We ran r2SCAN on a freestanding 1.76 nm thick membrane with (11-20) surface orientation, made of hexagonal Ru (space group P63/mmc, #194) (13-atomic-layer-thick film) (remark: magnetic here, unlike the bulk, perhaps spuriously) and found that its relaxed interlayer spacing d_1,2 (layers numbered from the top) is 1.258 angstrom, its relaxed interlayer spacing d_2,3 (layers numbered from the top) is 1.341 angstrom and its relaxed interlayer spacing d_3,4 (layers numbered from the top) is 1.373 angstrom.

When a freestanding 3.98 nm thick membrane with (0001) surface orientation, made of hexagonal MoP (space group P-6m2, #187) (atomic layers: 25, termination: Mo on both faces) is calculated with r2SCAN, the relaxed interlayer spacing d_1,2 (layers numbered from the top) is 1.393 angstrom, the relaxed interlayer spacing d_2,3 (layers numbered from the top) is 1.686 angstrom and the relaxed interlayer spacing d_3,4 (layers numbered from the top) is 1.575 angstrom.

We ran r2SCAN on a freestanding 1.09 nm thick membrane with (111) surface orientation, made of cubic RuSi (space group Pm-3m, #221) (atomic layers: 13, termination: Si on both faces) and found that its relaxed interlayer spacing d_1,2 (layers numbered from the top) is 0.844 angstrom, its relaxed interlayer spacing d_2,3 (layers numbered from the top) is 0.620 angstrom and its relaxed interlayer spacing d_3,4 (layers numbered from the top) is 1.022 angstrom.

When a free-standing 1.76 nm thick (111) film of Rh (space group Fm-3m) (8 atomic layers, with 8 O atoms/nm² adsorbed in an ordered layer on the top face) is calculated with r2SCAN (remark: magnetic here, unlike the bulk, perhaps spuriously), the relaxed interlayer spacing d_1,2 (layers numbered from the top) is 2.253 angstrom, the relaxed interlayer spacing d_2,3 (layers numbered from the top) is 2.184 angstrom and the relaxed interlayer spacing d_3,4 (layers numbered from the top) is 2.199 angstrom.

We ran r2SCAN on a freestanding 1.02 nm thick membrane with (100) surface orientation, made of cubic Al3Sc (space group Pm-3m, #221) (5 atomic planes, Al termination on each side, ordered Cl adsorption on the top surface at 6 atoms nm⁻²) and found that its relaxed interlayer spacing d_1,2 (layers numbered from the top) is 1.956 angstrom, its relaxed interlayer spacing d_2,3 (layers numbered from the top) is 2.035 angstrom and its relaxed interlayer spacing d_3,4 (layers numbered from the top) is 2.051 angstrom.

We ran r2SCAN on a freestanding 1.07 nm thick membrane with (111) surface orientation, made of cubic NiAl (space group Pm-3m, #221) (atomic layers: 13, termination: Al on both faces) and found that its relaxed interlayer spacing d_1,2 (layers numbered from the top) is 0.820 angstrom, its relaxed interlayer spacing d_2,3 (layers numbered from the top) is 0.666 angstrom and its relaxed interlayer spacing d_3,4 (layers numbered from the top) is 0.937 angstrom.

When a freestanding 0.33 nm thick membrane with (100) surface orientation, made of orthorhombic TiSi (space group Pnma, #62) (slab of 4 atomic layers cleaved to leave Ti 0.86 Å above the underlying Si plane on each face) is calculated with r2SCAN, the relaxed interlayer spacing d_1,2 (layers numbered from the top) is 0.365 angstrom, the relaxed interlayer spacing d_2,3 (layers numbered from the top) is 0.975 angstrom and the relaxed interlayer spacing d_3,4 (layers numbered from the top) is 0.365 angstrom.

When a freestanding 1.8 nm thick membrane with (110) surface orientation, made of cubic Pt (space group Fm-3m, #225) (13-atomic-layer-thick film) is calculated with PBEsol, the relaxed interlayer spacing d_1,2 (layers numbered from the top) is 1.175 angstrom, the relaxed interlayer spacing d_2,3 (layers numbered from the top) is 1.492 angstrom and the relaxed interlayer spacing d_3,4 (layers numbered from the top) is 1.358 angstrom.

When a freestanding 2.34 nm thick membrane with (110) surface orientation, made of cubic Ta (space group Im-3m, #229) (10-atomic-layer-thick film) is calculated with r2SCAN, the relaxed interlayer spacing d_1,2 (layers numbered from the top) is 2.231 angstrom, the relaxed interlayer spacing d_2,3 (layers numbered from the top) is 2.344 angstrom and the relaxed interlayer spacing d_3,4 (layers numbered from the top) is 2.334 angstrom.

We ran r2SCAN on a freestanding 0.67 nm thick membrane with (111) surface orientation, made of cubic Ir (space group Fm-3m, #225) (thickness: 3 atomic layers, adsorbate: O (ordered, top side only), coverage: 7.8 atoms/nm²) (remark: magnetic here, unlike the bulk, perhaps spuriously) and found that its relaxed interlayer spacing d_1,2 (layers numbered from the top) is 2.242 angstrom and its relaxed interlayer spacing d_2,3 (layers numbered from the top) is 2.168 angstrom.

We ran r2SCAN on a freestanding 0.62 nm thick membrane with (111) surface orientation, made of cubic Cu (space group Fm-3m, #225) (thickness: 3 atomic layers, adsorbate: H (ordered, top side only), coverage: 9 atoms/nm²) and found that its relaxed interlayer spacing d_1,2 (layers numbered from the top) is 2.085 angstrom and its relaxed interlayer spacing d_2,3 (layers numbered from the top) is 2.041 angstrom.

When a freestanding 1.17 nm thick membrane with (001) surface orientation, made of tetragonal MoSi2 (space group I4/mmm, #139) (slab of 9 atomic layers cleaved to leave Si 1.29 Å above the underlying Mo plane on each face, upper face carrying an ordered array of 9.7 O adatoms per nm²) is calculated with r2SCAN (remark: partly reconstructed from the ideal cut), the relaxed interlayer spacing d_1,2 (layers numbered from the top) is 1.739 angstrom, the relaxed interlayer spacing d_2,3 (layers numbered from the top) is 1.184 angstrom and the relaxed interlayer spacing d_3,4 (layers numbered from the top) is 1.373 angstrom.

When a free-standing 0.62 nm thick (010) film of TiSi2 (space group Fddd) (with a the shortest axis and c the longest, 9 atomic layers, both faces Si-terminated and cut 0.72 Å above the next Ti layer) is calculated with r2SCAN, the relaxed interlayer spacing d_1,2 (layers numbered from the top) is 0.686 angstrom, the relaxed interlayer spacing d_2,3 (layers numbered from the top) is 0.594 angstrom and the relaxed interlayer spacing d_3,4 (layers numbered from the top) is 0.430 angstrom.

When a freestanding 1.42 nm thick membrane with (100) surface orientation, made of cubic Mo (space group Im-3m, #229) (9-atomic-layer-thick film) is calculated with r2SCAN, the relaxed interlayer spacing d_1,2 (layers numbered from the top) is 1.375 angstrom, the relaxed interlayer spacing d_2,3 (layers numbered from the top) is 1.626 angstrom and the relaxed interlayer spacing d_3,4 (layers numbered from the top) is 1.567 angstrom.

We ran r2SCAN on a freestanding 1.83 nm thick membrane with (001) surface orientation, made of tetragonal TiAl (space group P4/mmm, #123) (slab of 9 atomic layers with two Al-terminated surfaces, Miller indices based on the 4-atom cell) and found that its relaxed interlayer spacing d_1,2 (layers numbered from the top) is 1.875 angstrom, its relaxed interlayer spacing d_2,3 (layers numbered from the top) is 2.067 angstrom and its relaxed interlayer spacing d_3,4 (layers numbered from the top) is 2.027 angstrom.

When a freestanding 0.65 nm thick membrane with (0001) surface orientation, made of hexagonal Os (space group P63/mmc, #194) (3-atomic-layer-thick film) is calculated with r2SCAN, the relaxed interlayer spacing d_1,2 (layers numbered from the top) is 2.083 angstrom and the relaxed interlayer spacing d_2,3 (layers numbered from the top) is 2.083 angstrom.

When a freestanding 0.31 nm thick membrane with (111) surface orientation, made of cubic NiSi2 (space group Fm-3m, #225) (slab of 3 atomic layers cleaved to leave Si 0.78 Å above the underlying Ni plane on each face) is calculated with r2SCAN, the relaxed interlayer spacing d_1,2 (layers numbered from the top) is 0.549 angstrom and the relaxed interlayer spacing d_2,3 (layers numbered from the top) is 0.549 angstrom.

We ran r2SCAN on a freestanding 1.87 nm thick membrane with (101) surface orientation, made of tetragonal CuAl2 (space group I4/mcm, #140) (slab of 30 atomic layers cleaved to leave Al 0.34 Å above the underlying Cu plane on each face) and found that its relaxed interlayer spacing d_1,2 (layers numbered from the top) is 0.261 angstrom, its relaxed interlayer spacing d_2,3 (layers numbered from the top) is 0.408 angstrom and its relaxed interlayer spacing d_3,4 (layers numbered from the top) is 1.153 angstrom.

When a freestanding 1.82 nm thick membrane with (110) surface orientation, made of tetragonal WSi2 (space group I4/mmm, #139) (8-atomic-layer-thick film) is calculated with r2SCAN, the relaxed interlayer spacing d_1,2 (layers numbered from the top) is 2.248 angstrom, the relaxed interlayer spacing d_2,3 (layers numbered from the top) is 2.276 angstrom and the relaxed interlayer spacing d_3,4 (layers numbered from the top) is 2.272 angstrom.

When a free-standing 3.13 nm thick (100) film of RhAl (space group Pm-3m) (21 atomic layers, both faces Al-terminated) is calculated with r2SCAN (remark: magnetic here, unlike the bulk, perhaps spuriously), the relaxed interlayer spacing d_1,2 (layers numbered from the top) is 1.422 angstrom, the relaxed interlayer spacing d_2,3 (layers numbered from the top) is 1.545 angstrom and the relaxed interlayer spacing d_3,4 (layers numbered from the top) is 1.502 angstrom.

When a free-standing 0.85 nm thick (110) film of IrAl (space group Pm-3m) (4 atomic layers) is calculated with r2SCAN, the relaxed interlayer spacing d_1,2 (layers numbered from the top) is 2.126 angstrom, the relaxed interlayer spacing d_2,3 (layers numbered from the top) is 2.099 angstrom and the relaxed interlayer spacing d_3,4 (layers numbered from the top) is 2.126 angstrom.

When a freestanding 1.83 nm thick membrane with (111) surface orientation, made of cubic TiN (space group Fm-3m, #225) (atomic layers: 15, termination: Ti on both faces) is calculated with r2SCAN (remark: magnetic here, unlike the bulk, perhaps spuriously), the relaxed interlayer spacing d_1,2 (layers numbered from the top) is 1.125 angstrom, the relaxed interlayer spacing d_2,3 (layers numbered from the top) is 1.221 angstrom and the relaxed interlayer spacing d_3,4 (layers numbered from the top) is 1.251 angstrom.

When a free-standing 1.78 nm thick (0001) film of Co (space group P63/mmc) (9 atomic layers) is calculated with PBEsol, the relaxed interlayer spacing d_1,2 (layers numbered from the top) is 1.924 angstrom, the relaxed interlayer spacing d_2,3 (layers numbered from the top) is 2.015 angstrom and the relaxed interlayer spacing d_3,4 (layers numbered from the top) is 1.968 angstrom.

When a freestanding 0.44 nm thick membrane with (11-20) surface orientation, made of hexagonal TaN (space group P-6m2, #187) (3-atomic-layer-thick film) is calculated with r2SCAN (remark: magnetic here, unlike the bulk, perhaps spuriously), the relaxed interlayer spacing d_1,2 (layers numbered from the top) is 1.374 angstrom and the relaxed interlayer spacing d_2,3 (layers numbered from the top) is 1.374 angstrom.

We ran r2SCAN on a freestanding 1.9 nm thick membrane with (110) surface orientation, made of cubic RuAl (space group Pm-3m, #221) (thickness: 9 atomic layers, adsorbate: H (ordered, top side only), coverage: 7.9 atoms/nm²) and found that its relaxed interlayer spacing d_1,2 (layers numbered from the top) is 2.117 angstrom, its relaxed interlayer spacing d_2,3 (layers numbered from the top) is 2.101 angstrom and its relaxed interlayer spacing d_3,4 (layers numbered from the top) is 2.110 angstrom.

We ran r2SCAN on a freestanding 1.72 nm thick membrane with (111) surface orientation, made of cubic ZrN (space group Fm-3m, #225) (atomic layers: 13, termination: Zr on both faces) (remark: magnetic here, unlike the bulk, perhaps spuriously) and found that its relaxed interlayer spacing d_1,2 (layers numbered from the top) is 1.293 angstrom, its relaxed interlayer spacing d_2,3 (layers numbered from the top) is 1.279 angstrom and its relaxed interlayer spacing d_3,4 (layers numbered from the top) is 1.350 angstrom.

When a freestanding 3.1 nm thick membrane with (100) surface orientation, made of cubic Au (space group Fm-3m, #225) (15-atomic-layer-thick film) is calculated with r2SCAN, the relaxed interlayer spacing d_1,2 (layers numbered from the top) is 2.022 angstrom, the relaxed interlayer spacing d_2,3 (layers numbered from the top) is 2.057 angstrom and the relaxed interlayer spacing d_3,4 (layers numbered from the top) is 2.057 angstrom.

We ran r2SCAN on a freestanding 1.26 nm thick membrane with (10-10) surface orientation, made of hexagonal WC (space group P-6m2, #187) (thickness: 10 atomic layers, surfaces: nonequivalent, top termination: C) (remark: magnetic here, unlike the bulk, perhaps spuriously) and found that its relaxed interlayer spacing d_1,2 (layers numbered from the top) is 0.621 angstrom, its relaxed interlayer spacing d_2,3 (layers numbered from the top) is 1.709 angstrom and its relaxed interlayer spacing d_3,4 (layers numbered from the top) is 0.834 angstrom.

We ran r2SCAN on a free-standing 2.36 nm thick (001) film of NbAs (space group I41md) (16 atomic layers, unlike faces with the top one Nb-terminated) (remark: magnetic here, unlike the bulk, perhaps spuriously) and found that its relaxed interlayer spacing d_1,2 (layers numbered from the top) is 0.762 angstrom, its relaxed interlayer spacing d_2,3 (layers numbered from the top) is 2.009 angstrom and its relaxed interlayer spacing d_3,4 (layers numbered from the top) is 0.979 angstrom.